Calculated properties

vanadium(II) sulfide (space group P6₃/mmc, hexagonal); r2SCAN shifted to the HSE06 gap; refractive index in the long-wavelength limit 2.99; ion-clamped dielectric constant 8.93; index of refraction n for 589 nm light 3.30; optical birefringence (λ → ∞) 0.228; Δn(589 nm) 0.318; Abbe number 6.5
NbPdZn₂ (space group P4/mmm, tetragonal); r2SCAN; reflectance at 450 nm 48 %; reflectance at 550 nm 42 %; reflectance at 633 nm 57 %; reflectance at 650 nm 58 %
Gd₅In₃O (space group I4/mcm, tetragonal); r2SCAN; mean atomic volume 27 Å³ per atom
NbMo₄ (space group C2/m, monoclinic); r2SCAN; Re(ε) at 633 nm -0.74; imaginary part of the dielectric constant at a wavelength of 633 nm 29
La2NpO6 (space group C2/m); r2SCAN shifted to the HSE06 gap; refractive index in the long-wavelength limit 2.26; ion-clamped dielectric constant 5.10; index of refraction n for 589 nm light 2.42; optical birefringence (λ → ∞) 0.278; Δn(589 nm) 0.465; photon energy hν at the 1 per micron onset of direct absorption 2.43 eV
LiNiPaSe₃ (space group P2₁/m, monoclinic); r2SCAN; E_above_hull 28 meV per atom; E_coh 4.60 eV atom⁻¹; mass per unit volume 7.05 g/cm^3; SOC-corrected formation energy -1.249 eV atom⁻¹
ScTiAu₄Ga₂ (space group P4/mmm, tetragonal); r2SCAN; L* value 80; CIE a* 0.00; CIE 1976 b* coordinate 7; chroma C* 7
Sc₃HfNi₄ (space group I4/mmm, tetragonal); r2SCAN; Sc-3d N(E_F) per eV per Sc atom 0.53; Hf-5d N(E_F) per eV per Hf atom 0.75; Ni-3d N(E_F) per eV per Ni atom 0.49